{"formula": "BeSe", "sg": "F-43m", "case": "in shear on (111) along [11-2], other stresses relaxed", "xc": "DFT-r2SCAN", "strain along the plane normal under 42% shear [%]": 0.2, "strain along the plane normal under 43.8% shear [%]": 0.5, "strain along the plane normal under 44.6% shear [%]": 0.8}
{"formula": "SiC", "sg": "P6_3mc", "case": "WZ, (0001)[1-100] shear loading, other σ_ij = 0", "xc": "DFT-r2SCAN", "strain along the plane normal under 21% shear [%]": 0.4, "strain along the plane normal under 24.5% shear [%]": 0.5, "strain along the plane normal under 28% shear [%]": 0.5, "strain along the plane normal under 31.5% shear [%]": 0.6, "strain along the plane normal under 33.2% shear [%]": 0.7, "strain along the plane normal under 35% shear [%]": 0.7}
{"formula": "WS2", "sg": "P6_3/mmc", "case": "2H polytype, pure shear stress on the (10-10) plane in the [-12-10] direction", "xc": "r2SCAN+rVV10", "remark": "past the first instability in r2SCAN+rVV10", "strain along the plane normal under 14% shear [%]": 2.0, "strain along the plane normal under 17.5% shear [%]": 3.0, "strain along the plane normal under 21% shear [%]": 4.1, "strain along the plane normal under 24.5% shear [%]": 5.2, "strain along the plane normal under 28% shear [%]": 6.3}
{"formula": "TiSi2", "sg": "P6_222", "case": "C40-type, sheared along [-12-1-3] on the (11-21) plane, remaining stresses relaxed to zero", "xc": "DFT-r2SCAN", "strain along the plane normal under 21% shear [%]": -0.7, "strain along the plane normal under 24.5% shear [%]": 0.2, "strain along the plane normal under 26.2% shear [%]": 0.8, "strain along the plane normal under 28% shear [%]": 2.4}
{"formula": "MgF2", "sg": "P4_2/mnm", "case": "rutile structure, shear on the (001) plane in the [010] direction, remaining stresses relaxed to zero", "xc": "DFT-r2SCAN", "strain along the plane normal under 21% shear [%]": -0.8, "strain along the plane normal under 24.5% shear [%]": -1.1, "strain along the plane normal under 28% shear [%]": -1.4, "strain along the plane normal under 31.5% shear [%]": -1.9, "strain along the plane normal under 33.2% shear [%]": -2.4, "strain along the plane normal under 35% shear [%]": -3.1}
{"formula": "AlAs", "sg": "F-43m", "case": "in shear on (111) along [-1-12], other stresses relaxed", "xc": "DFT-r2SCAN", "remark": "past the first instability in r2SCAN", "strain along the plane normal under 31.5% shear [%]": 3.3, "strain along the plane normal under 35% shear [%]": 3.6}
{"formula": "PtAl2", "sg": "Fm-3m", "case": "CaF2-type, (100) biaxial tension, equal in-plane strains, zero out-of-plane normal stress", "xc": "DFT-r2SCAN", "perpendicular strain ε_⊥ at an in-plane biaxial strain of 0.8% [%]": -1.0, "perpendicular strain ε_⊥ at an in-plane biaxial strain of 2% [%]": -2.3, "perpendicular strain ε_⊥ at an in-plane biaxial strain of 4% [%]": -4.3, "perpendicular strain ε_⊥ at an in-plane biaxial strain of 6% [%]": -5.8, "perpendicular strain ε_⊥ at an in-plane biaxial strain of 8% [%]": -7.2, "perpendicular strain ε_⊥ at an in-plane biaxial strain of 10% [%]": -8.4}
{"formula": "InP", "sg": "F-43m", "case": "ordered alloy with Si on 1 of 8 P sites, neutral In8P7Si cell of symmetry F-43m, in shear on (111) along [11-2], other stresses relaxed", "xc": "DFT-r2SCAN", "strain along the plane normal under 21% shear [%]": -0.8, "strain along the plane normal under 24.5% shear [%]": -1.0, "strain along the plane normal under 28% shear [%]": -1.3, "strain along the plane normal under 31.5% shear [%]": -1.6, "strain along the plane normal under 35% shear [%]": -2.0, "strain along the plane normal under 38.5% shear [%]": -2.3}
{"formula": "Ru", "sg": "Fm-3m", "case": "(111)[1-10] shear loading, all other σ_ij = 0", "xc": "DFT-r2SCAN", "remark": "past the first instability in r2SCAN", "strain along the plane normal under 10.5% shear [%]": 0.5, "strain along the plane normal under 14% shear [%]": 0.9, "strain along the plane normal under 17.5% shear [%]": 1.4, "strain along the plane normal under 21% shear [%]": 2.0, "strain along the plane normal under 24.5% shear [%]": 2.6}
{"formula": "AlN", "sg": "F-43m", "case": "(111)[11-2] shear loading, all other σ_ij = 0", "xc": "DFT-r2SCAN", "strain along the plane normal under 21% shear [%]": -0.8, "strain along the plane normal under 24.5% shear [%]": -1.2, "strain along the plane normal under 28% shear [%]": -1.6, "strain along the plane normal under 31.5% shear [%]": -1.9, "strain along the plane normal under 35% shear [%]": -2.3, "strain along the plane normal under 38.5% shear [%]": -2.6}
{"formula": "BAs", "sg": "F-43m", "case": "(111) equi-biaxial tensile straining with free Poisson relaxation perpendicular to the plane", "xc": "DFT-r2SCAN", "perpendicular strain ε_⊥ at an in-plane biaxial strain of 12% [%]": -1.9, "perpendicular strain ε_⊥ at an in-plane biaxial strain of 14% [%]": -2.2, "perpendicular strain ε_⊥ at an in-plane biaxial strain of 16% [%]": -2.4, "perpendicular strain ε_⊥ at an in-plane biaxial strain of 18% [%]": -2.7, "perpendicular strain ε_⊥ at an in-plane biaxial strain of 20% [%]": -3.0, "perpendicular strain ε_⊥ at an in-plane biaxial strain of 22% [%]": -3.3}
{"formula": "Si", "sg": "Fd-3m", "case": "ordered Te-for-Si substitution (1 per 16 Si sites), electrically neutral R3m cell of Si15Te, shear loading along [11-2] on (111), fully relaxed apart from the imposed shear", "xc": "DFT-r2SCAN", "remark": "the structure may change to another form before the highest stress; the cell distorts with no load, and only one orientation of that was followed; a metastable form, as the cell has a lower one with no load", "strain along the plane normal under 10.5% shear [%]": -0.5, "strain along the plane normal under 14% shear [%]": -0.2, "strain along the plane normal under 17.5% shear [%]": 0.0, "strain along the plane normal under 21% shear [%]": 0.1, "strain along the plane normal under 24.5% shear [%]": 0.0, "strain along the plane normal under 28% shear [%]": -0.3}